Relaxed structures from a DFT study of these cases:
- solid C2F6Te2 (SMILES FC(F)(F)[Te][Te]C(F)(F)F); molecular crystal
- gaseous C2F6Te2 (SMILES FC(F)(F)[Te][Te]C(F)(F)F)

They can include metastable forms, forms that only their symmetry keeps from distorting, and reference structures, such as a clean host or a free molecule. Many lattices were held, and may come from another functional.

The crystal (C2F6Te2), relaxed in rev-vdW-DF2 with the lattice free:
{"group": "P2_1/c", "cell": {"a": 6.858, "b": 11.268, "c": 9.96, "beta": 101.05}, "sites": [["C", "4e", 0.0758, 0.7177, 0.5505], ["C", "4e", 0.3095, 0.0365, 0.774], ["F", "4e", 0.0182, 0.2407, 0.3493], ["F", "4e", 0.0674, 0.1739, 0.0515], ["F", "4e", 0.1339, 0.5099, 0.2933], ["F", "4e", 0.1897, 0.6241, 0.6059], ["F", "4e", 0.265, 0.1285, 0.6841], ["F", "4e", 0.4028, 0.0832, 0.8957], ["Te", "4e", 0.2456, 0.6412, 0.9643], ["Te", "4e", 0.4978, 0.098, 0.2985]]}

A free molecule (2 C, 6 F and 2 Te atoms), relaxed in rev-vdW-DF2:
10
pbc="F F F"
F 2.149 0.701 1.863
F 2.249 -1.469 2.22
F 2.032 -0.684 0.176
F -1.998 1.358 -2.511
F -2.405 -0.588 -1.565
F -0.359 -0.056 -2.12
Te -0.536 -0.674 1.769
Te -1.266 1.47 0.325
C 1.653 -0.499 1.465
C -1.519 0.439 -1.622

A free molecule (2 C, 6 F and 2 Te atoms), relaxed in rev-vdW-DF2:
10
pbc="F F F"
F -1.417 -0.241 1.597
F -2.232 -2.275 1.394
F -0.223 -1.957 2.234
F 0.494 1.605 -2.46
F 1.971 2.613 -1.177
F -0.025 2.111 -0.397
Te -0.325 -1.766 -0.774
Te 1.872 -0.241 -0.513
C -1.097 -1.522 1.29
C 0.981 1.672 -1.194
